Simulation summary

Calculations on yttrium chromium oxide (Y3CrO6) (R-3) (calculated at 300 K) with r2SCAN+U yield a lattice thermal conductivity κ_L in the a direction of 14 W/m-K, a κ_L along b of 14 W/m-K and a phonon thermal conductivity parallel to c of 12 W/m-K.

Calculations on Mg3Se2S (Immm) (calculated at 300 K) with DFT-r2SCAN yield a lattice thermal conductivity κ_L in the a direction of 6.0 W/m-K, a κ_L along b of 5.9 W/m-K and a phonon thermal conductivity parallel to c of 5.4 W/m-K.